- Co₂₃Rh₂₄PdAs₂₄ (Pm): DFT (r2SCAN) density 10.15 g/cm³, energy above competing phases 120 meV/atom, cohesive energy 4.59 eV/atom, states at Fermi level 0.52 per eV per atom
- lithium borocarbide (P-6m2), without spin polarization: DFT (r2SCAN) density 2.15 g/cm³, cohesive energy 5.56 eV/atom, states at Fermi level 0.038 per eV per atom
- Bi₈Ir₇SbO₃₂ (P1): r²SCANh density 9.98 g/cm³, energy above competing phases 57 meV/atom
- InGaAsP (R3m): DFT (r2SCAN) density 4.97 g/cm³, energy above competing phases 44 meV/atom, cohesive energy 3.29 eV/atom
- SmBi₃O₆ (P2₁/c): DFT (r2SCAN) density 8.29 g/cm³, energy above competing phases 24 meV/atom
- NbTe₅ (Cmcm): r²SCAN+rVV10 density 6.27 g/cm³, energy above competing phases 62 meV/atom, cohesive energy 3.47 eV/atom, states at Fermi level 0.40 per eV per atom
- CaNiGa6 (P4/mmm): DFT (r2SCAN) density 6.10 g/cm³, energy above competing phases 3 meV/atom, cohesive energy 3.37 eV/atom, states at Fermi level 0.25 per eV per atom
- Sr₁₆ZnCo₇Nb₈O₄₈ (Fm-3m): r²SCAN+U density 5.91 g/cm³, energy above competing phases 5 meV/atom